First-principles data

* CaCu<sub>9</sub>Cd<sub>2</sub> (space group P4/mbm), structure optimized with r2SCAN: r2SCAN + SOC + Boltzmann transport with a constant mean free path (remark: not checked against measurements) transverse orbital magnetoresistance Δρ/ρ (averaged over three axes, with field times mean free path at 100 T nm) 9.7 %, transverse orbital magnetoresistance Δρ/ρ (averaged over three axes, with field times mean free path at 1000 T nm) 150 %, longitudinal orbital magnetoresistance Δρ/ρ (averaged over three axes, with field times mean free path at 100 T nm) 4.6 %, longitudinal orbital magnetoresistance Δρ/ρ (averaged over three axes, with field times mean free path at 1000 T nm) 43 %